Crystal & System & Functional & Remark & Energy relative to the polar Pca21 phase [meV per formula unit] \\
\hline
Be-doped antipolar orthorhombic Pbca ZrO2 with 9.38% Be on the cation sites and 4.69% charge-compensating O vacancies on the O sites & cell and ions relaxed to zero stress, single Zr29Be3O61 SQS cell & DFT-PBEsol & not checked against measurements; a more distorted form of the stress-free polar phase is lower & -18.6 \\
indium and tantalum co-doped HfO2, monoclinic P21/c polymorph, 6.25% and 6.25% of cation sites respectively & cell and ions relaxed to zero stress, single Hf28In2Ta2O64 SQS cell & r²SCAN+rVV10 & not checked against measurements & -37.2 \\